Simulation summary

compound & symmetry & system & functional & remark & result \\
\hline
α-quartz SiO2(0001) with 9.7 geminal silanols per nm², then modified (added HCl: 4.2 per nm²) & - & recoil ejection of H2O from the surface, kick along the outward normal to the group H2O as a whole, which has 1 O-Si bond to the surface and whose O lies 3.30 Å below the highest atom, 1.44 nm² cell at 0 K & r²SCAN+rVV10 on r²SCAN geometries & not checked against measurements & frozen-atom removal energy (to take neutral H2O far away with every atom frozen) 4.63 eV \\
free-standing TiO$_{2}$ in the rutile structure (P42/mnm, (110) slab, thickness = 6 cation layers) & - & 2×1 cell, bare, doped with 1 Ba for Ti and 1 O vacancy per 38 Å² cell, dopants in the second cation layer & r²SCAN on r²SCAN+rVV10 geometries & the same calculation in r2SCAN+rVV10 missed its lab check & segregation energy from the film's middle (negative if favorable) -0.739 eV per Ba \\
Ge at the Σ5 (001) twist grain boundary in fcc Ir & - & most stable site, one solute atom per 0.74 nm² & DFT-r2SCAN & - & shortest Ge-Ir distance from the solute 2.43 Å; Bader charge of the Ge solute 0.67 e; Voronoi volume of the Ge solute 15.0 Å³ \\
Sn at the symmetric Σ3 (111)[1$\bar{1}$0] tilt GB in body-centered cubic W & - & substituting for W, 5.75 solute atoms per nm² & LAK + Landauer transport & the same calculation in r2SCAN missed its lab check on pure metals' clean boundaries; may not be converged & specific resistance added to the clean boundary's 0.73 fΩ m²; specific resistance 2.41 fΩ m²; mean electron reflection probability 63.9 %; Landauer conductance per area 0.2656 ×10¹⁵ S/m² \\
interstitial H in amorphous In-Ga-Sn oxide (In:Ga:Sn = 4:1:1) & - & charge +1, as a hydroxyl whose O is bonded to Ga at 1.93 Å, Sn at 2.23 Å, with the next O 2.26 Å from H & DFT-r2SCAN & a learned potential made the glass; this method's wavenumbers just missed their lab check & harmonic O-H stretch wavenumber 3642 cm-1; O-H bond length 0.973 Å; Bader charge of H 0.60 e \\
dissociation of aqueous [B(C$_{6}$H$_{6}$O$_{7}$)(OH)(H$_{2}$O)] into [B(C$_{6}$H$_{5}$O$_{7}$)(OH)]⁻, H⁺ and H$_{2}$O & - & ligand, in any protonation state: citrate & LC-ωPBE-D3(BJ)/SMD//B3LYP-D4 with no outer waters and a literature proton hydration energy & the same calculation in ωB97M-V/SMD missed its lab check; the method's mean absolute error on like measurements is 4.1 log units & pKa at 25 °C -4.2 \\
MgO (magnesium oxide) & - & N$_\text{O}$ defect, net spin 1 μB at charge 0 and 0 μB at charge -1 & DD-r²SCAN + one-dimensional multiphonon theory with HSE06 coupling & the carrier changes its orbital on the way; from an extrapolated curve; other routes probably dominate; such values missed their lab check badly, and real capture can be far faster & direct multiphonon capture cross-section at 300 K (hole capture at charge -1) 4.1e-21 cm² \\
reaction PtCl2(CO)2* → PtCl2(CO)* + CO* on Si-terminated PtSi(011) (axes b < a < c) precovered with 5.7 I per nm² & - & 1.58 nm² cell & rev-vdW-DF2 & this method missed its lab check on clean surfaces' barriers; the surface itself rearranges; the layer rearranges into a higher form than its reference, and a lower one may exist; getting through the layer probably has a higher barrier; only an estimate, as no saddle converged; it binds differently on the clean surface; the clean surface's value is doubtful & energy of the transition state less that on the clean surface, both relative to the gas 2.45 eV \\
HfO2 & Pca21 & Mg on Hf's site next to Sc on Hf's site, in its lowest form at each charge & DFT-HSE06 & the pair may not be bound; not checked against measurements & relaxation volume (charge -3, Fermi level at the valence band top) 4.3 Å³; relaxation volume (charge -3, Fermi level at the conduction band bottom) 0.1 Å³; slope of the formation energy with tensile biaxial strain in the (001) plane (charge -3, Fermi level at the valence band top) -48 meV/%; slope of the formation energy with tensile strain under uniaxial stress along [100] (charge -3, Fermi level at the valence band top) 39 meV/% \\
amorphous indium gallium zinc oxide with an atomic ratio of In:Ga:Zn = 1:1:2 & - & Zn atom (bonded to 4 O; 3.50 Å from the defect) at an O vacancy holding one H (charge +1; as H on metal; the missing O was bonded to 2 In and 2 Zn; nearest metals Zn at 1.7 Å, In at 2.2 Å, In at 2.5 Å, Zn at 2.7 Å and Ga at 3.2 Å) & HSE06 on r²SCAN geometries & such values missed their lab check; a learned potential made the glass & quadrupole coupling C_Q of ⁶⁷Zn -26.9 MHz \\
hydroxylated monoclinic ZrO2(-111), with 4.5 bridging OH per nm² & - & Zr atom (bonded to 3 N and 2 C, and to 2 O of the surface) of intact adsorbed ZrCp(NMe2)3, coverage 0.75 per nm² & r²SCAN+rVV10 & partly dissociated, with a bond stretched by over 18%; a bond of the surface opens & shortest bond length Zr-N 2.13 Å; longest bond length Zr-N 2.25 Å; shortest bond length Zr-C 2.61 Å; longest bond length Zr-C 2.84 Å; shortest bond length Zr-O (to the surface) 2.11 Å; longest bond length Zr-O (to the surface) 2.39 Å \\
ordered Hf$_{0.5}$Zr$_{0.5}$O$_{2}$ & Pc, no. 7 & W$_\text{Hf}$-H$_\text{i}$, net spin 2 μB at charge +1 and 1 μB at charge 0, in a metastable form at charge 0 & HISS & such barriers missed their lab check, and real ones can be far lower & classical capture barrier from the configuration-coordinate curves (electron capture at charge +1) 0.00 eV; Marcus capture barrier (electron capture at charge +1) 0.01 eV \\
beta-Ga$_{2}$O$_{3}$ (010) (clean surface) & - & Hf atom (bonded to 4 N, and to 2 O of the surface) of intact adsorbed Hf(NMe2)4, coverage 0.73 per nm² & HSE06 ΔSCF on r²SCAN+rVV10 geometries & its lab check passed, but had no case like this; the surface is metastable, as it has a lower form; partly dissociated, with a bond stretched by over 18%; its calibration, in a metal, may not carry over; a bond of the surface opens; less sure for a transition metal in a compound & core-level Hf 4f7/2 binding energy (from the vacuum level of the adsorbate-free surface, calibrated to one measured line) 22.34 eV \\
isolated Ag adatom at the B-type step (triangular microfacet) on Hf(0001) & - & - & transition-state theory on RPBE with PBEsol's prefactor & the same calculation in r2SCAN+rVV10 missed its lab check on barriers; the prefactor is assumed, and may be tenfold off & rate per path of descending the step by exchange (25 °C) 0.00058 s⁻¹; rate per path of descending the step by exchange (100 °C) 0.71 s⁻¹; rate per path of descending the step by exchange (250 °C) 2400 s⁻¹; rate per path of descending the step by exchange (400 °C) 210000 s⁻¹ \\
Si–O bond cleavage in SiF$_{3}$-OSiH$_{3}$ (a cluster model of SiO$_{2}$) by OH⁻ in aqueous solution & - & 2 further explicit waters, etchant at 1 mol/L, associative path & r²SCAN-D4/SMD//B3LYP-D4 & this method missed its lab check; no saddle was found, so a constrained structure stands in for it & Gibbs energy of the first transition state relative to the separated reactants (Si-O forms and H transfer, 25 °C) 28.3 kJ/mol \\
GaN (gallium nitride) & - & Ca$_\text{Ga}$-Fe$_\text{Ga}$, charge -1, spin 5/2, about Cs symmetry, nucleus: N with 1 Fe at 1.89 Å, 2 Ga at 1.89 to 1.90 Å and 1 Ca at 2.23 Å, 1.89 Å from the atom with the most spin & DFT-HSE06 & - & net p spin on the atom (in its PAW sphere) 0.153 electrons \\
hexagonal TaN (tantalum nitride) & P$\bar{6}$2m, no. 189 & V dissolved, rich limits set by the pure elements or spontaneous vacancies, ignoring other compounds & PBEsol on r²SCAN geometries & the same calculation in r2SCAN missed its lab check; may not be converged with the cell's size; this route is in doubt & equilibrium activation energy of diffusion by Ta vacancies, from its most stable site (Ta-rich) 6.99 eV; equilibrium activation energy of diffusion by Ta vacancies, from its most stable site (N-rich) 4.30 eV \\
amorphous indium gallium zinc oxide with an atomic ratio of In:Ga:Zn = 1:3:2 & - & O atom (bonded to 1 In, 1 Ga and 2 Zn at 1.87 to 2.32 Å), defect-free, quenched sample 8 & DFT-r2SCAN & such values missed their lab check; a learned potential made the glass; the sign means little, as η is near 1 & quadrupole coupling C_Q of ¹⁷O -2.10 MHz; field-gradient asymmetry η 0.92 \\
amorphous indium gallium zinc oxide with an atomic ratio of In:Ga:Zn = 1:3:6 & - & Zn atom (bonded to 4 O at 1.91 to 2.01 Å), defect-free, quenched sample 7 & DFT-r2SCAN & such values missed their lab check; a learned potential made the glass & quadrupole coupling C_Q of ⁶⁷Zn -15.4 MHz; field-gradient asymmetry η 0.79 \\
amorphous In-Ga oxide (In:Ga = 1:5) & - & In atom (bonded to 6 O at 2.05 to 2.55 Å), defect-free, quenched sample 3 & DFT-r2SCAN & such values missed their lab check, which had only other elements; a learned potential made the glass & quadrupole coupling C_Q of ¹¹⁵In 252 MHz; field-gradient asymmetry η 0.55 \\
reaction of gaseous SiHCl$_{3}$ with Si(CH$_{3}$)$_{3}$(N(CH$_{3}$)$_{2}$) to give SiCl$_{3}$N(CH$_{3}$)$_{2}$ and SiH(CH$_{3}$)$_{3}$ & - & - & ωB97M-V//ωB97X-D3(BJ) & not checked against measurements & reaction enthalpy at 298 K -19.5 kJ/mol; Gibbs energy of reaction at 100 °C and 1 bar -19.5 kJ/mol; Gibbs energy of reaction at 200 °C and 1 bar -19.4 kJ/mol; Gibbs energy of reaction at 300 °C and 1 bar -19.3 kJ/mol; Gibbs energy of reaction at 400 °C and 1 bar -19.2 kJ/mol \\
the gas-phase protolysis TaI5 + (CH3)3CNH2 → Ta((CH3)3CNH)I4 + HI & - & - & transition-state theory with Eckart tunneling on ωB97M-V//ωB97X-D3(BJ) & this method missed its lab check on rates & log10 of the rate constant in cm³ molecule⁻¹ s⁻¹ (100 °C, high-pressure limit) -20.9; log10 of the rate constant in cm³ molecule⁻¹ s⁻¹ (200 °C, high-pressure limit) -19.8; log10 of the rate constant in cm³ molecule⁻¹ s⁻¹ (300 °C, high-pressure limit) -19.1; log10 of the rate constant in cm³ molecule⁻¹ s⁻¹ (400 °C, high-pressure limit) -18.5 \\
substitutional Sc at the Al site in an amorphous Al$_{2}$O$_{3}$ stack between Mo(110) electrodes with 6.2 extra O/nm² & - & 2.4 Å from the electrode's outer plane at interface 1, at a site bonded to 5 O, 8.9×10¹³ per cm² & DFT-PBEsol & one site in one model; only its sign was checked against measurements & shift of the electron barrier (positive if the effective work function rises) 0.04 eV \\
the aqueous oxidation of the Si-Si bond of SiH2(OH)-SiH3 (a cluster model of silicon) by H2O2 with F⁻ & - & 3 further explicit waters, etchant at 1 mol/L, its parts already together, multistep oxidation & r²SCAN-D4/SMD//B3LYP-D4 & this method missed its lab check; the vibrations don't confirm a saddle & Gibbs energy of the first transition state relative to the separated reactants (Si-O forms and H transfer, 25 °C) 51.6 kJ/mol \\
amorphous Ga-Zn oxide (Ga:Zn = 5:1) & - & defect-free & r²SCAN ΔSCF & such values missed their lab check; a learned potential made the glass & change in the mean binding-energy difference O 1s less Ga 2p (relative to crystalline β-Ga2O3, mean over 8 quenched samples) -0.08 eV; change in the mean binding-energy difference O 1s less Ga 2p (relative to crystalline β-Ga2O3, lowest of 8 quenched samples) -0.13 eV; change in the mean binding-energy difference O 1s less Ga 2p (relative to crystalline β-Ga2O3, highest of 8 quenched samples) 0.01 eV; scatter (1σ) of the change in the mean binding-energy difference O 1s less Ga 2p (over 8 quenched samples) 0.04 eV; change in the mean binding-energy difference O 1s less Zn 2p (relative to crystalline ZnO, mean over 8 quenched samples) -0.02 eV; change in the mean binding-energy difference O 1s less Zn 2p (relative to crystalline ZnO, lowest of 8 quenched samples) -0.20 eV \\
GaAlAs2 (P-4m2) with Be on 6.25% of the Al sites (6.8×10²⁰ cm⁻³) & - & ordered alloy, periodic array of neutral dopants, at the undoped r2SCAN lattice, no spin-orbit coupling & DFT-r2SCAN & not checked against measurements & Fermi level below the valence band edge 0.188 eV; Fermi level below the conduction band edge 1.603 eV \\
bare (100) face of Al & - & one impact of a neutral 25 eV Ar atom, incident along the normal, aimed at a point 0.1 Å from the highest Al atom, on a line that passes 0.10 Å from Al at the top and 1.90 Å from Al 2.1 Å below the top, slab at 0 K & r²SCAN molecular dynamics & one trajectory, not a mean & kinetic energy of the reflected Ar 1.47 eV; share of its energy that the reflected Ar keeps 5.9 %; exit angle of the reflected Ar (from the normal) 6 degrees; scattering angle of the reflected Ar (from its incident direction) 174 degrees \\
F diffusion along the coincidence interface of W(001) with TiN(001) & - & matched at 8:9 surface cells, rotated by 45°, TiN strained by -0.2% and -0.2% & RPBE & the same calculation in r2SCAN missed its lab check; an idealized interface & activation energy including any defect formation (along [010]) 2.21 eV; activation energy including any defect formation (along [-100]) 2.21 eV; activation energy in the easiest direction minus the bulk's 1.07 eV; activation energy in the easiest direction minus the bulk's, plus the segregation energy -3.78 eV \\
breakup of surface-bound CH$_{3}$N into an adsorbed CH$_{3}$ fragment and one nitrogen adatom on the scandium/silicon-terminated (010) face of ScSi (c the shortest axis, b the longest) & - & - & r²SCAN+rVV10//rev-vdW-DF2 & not checked against measurements & reaction energy (each species adsorbed separately) -0.51 eV \\
bare InP(110) surface & - & reaction Zn(CH3)2(g) → ZnCH3* + CH3* (dissociative adsorption; ZnCH3 goes to the P atom and CH3 to the In atom) at two top atoms that face each other across a trough (bare In and bare P), 1.47 nm² cell & transition-state theory on RPBE//r²SCAN+rVV10 & r2SCAN+rVV10 missed its lab check on barriers & log10 of the rate of crossing the barrier in s⁻¹ (from the gas at 1 Torr, per free site, 550 °C) 0.5; log10 of the rate of crossing the barrier in s⁻¹ (from the gas at 1 Torr, per free site, 700 °C) 0.8 \\
Co diffusion along the Σ7(321)[$\bar{1}$11] STGB in fcc Cu & - & - & DFT-r2SCAN & this method missed its lab check & energy of the substitutional Co above the most stable state of Co there 0.00 eV; energy of the pair of substitutional Co and a vacancy on Cu sites above the most stable state of Co there 0.34 eV; energy of the Co interstitial or interstitialcy above the most stable state of Co there 0.49 eV \\
the reaction TiCp2* → Ti(Cp)* + (Cp)* on Si/Ti-terminated C54-TiSi2(131) (axes a < b < c) & - & - & rev-vdW-DF2 & this method puts whole depositions too far uphill; an adsorbate's ring lies on the surface, and has nearly left its metal & reaction energy (each species adsorbed separately) -0.14 eV \\